At the HSE06 ΔSCF level, an Al atom (bonded to 3 N at 1.90 to 1.99 Å and 1 Ga at 2.72 Å; 1.8 Å from the defect's centre; 3.7 Å into the Al0.25Ga0.75N from the interface at the Ga face (0001) of Al0.25Ga0.75N) at an N vacancy (charge -1; 4.0 Å into the Al0.25Ga0.75N from the interface at the Ga face (0001) of Al0.25Ga0.75N) in a stack of Al2O3 on Al0.25Ga0.75N(0001) (remark: atoms' shifts narrowly missed their lab check; one small model of the interface; the glass has partly ordered; the frozen core made Al's shifts 12% off in test molecules) shows an E_B(Al 2p, with defect) − E_B(Al 2p, same atom without defect) of -0.58 eV.
According to PBEsol ΔSCF on HSE06 geometries, an Al atom (bonded to 3 O at 1.74 to 1.82 Å and 2 Al at 2.54 to 2.84 Å; 1.5 Å from the defect's centre; 4.3 Å into the amorphous Al2O3 from the interface) at an O vacancy (charge 0; 3.7 Å into the amorphous Al2O3 from the interface) in a stack of amorphous Al₂O₃ film on amorphous SiO₂ (remark: atoms' shifts narrowly missed their lab check; one small model of the interface; the frozen core made Al's shifts 12% off in test molecules) has an E_B(Al 2p, with defect) − E_B(Al 2p, same atom without defect) of -0.55 eV, a ΔE_B^initial(Al 2p) vs. the same atom without the defect of -0.05 eV and an Al 2p chemical shift due to final-state effects, relative to the same atom in the defect-free system of -0.50 eV.